Q: What does DFT-r2SCAN give for LaTaPt₂Sn₂ (Pmn2₁, No. 31)?
A: The La-site Vzz is -6.13 ×10²¹ V/m², the EFG asymmetry (La) is 0.09, the magnitude of the La quadrupole coupling constant is 30.5 MHz, the highest La NQR frequency is 6.53 MHz, the Ta-site Vzz is 5.22 ×10²¹ V/m² and the EFG asymmetry (Ta) is 0.06.

Q: What does r2SCAN+U give for BaYb₂NiO₅ (Immm, No. 71)?
A: The Ba-site Vzz is -11.1 ×10²¹ V/m², the EFG asymmetry (Ba) is 0.70, the magnitude of the Ba quadrupole coupling constant is 63.2 MHz, the highest Ba NQR frequency is 34.1 MHz, the Ni-site Vzz is -12.9 ×10²¹ V/m² and the EFG asymmetry (Ni) is 0.03.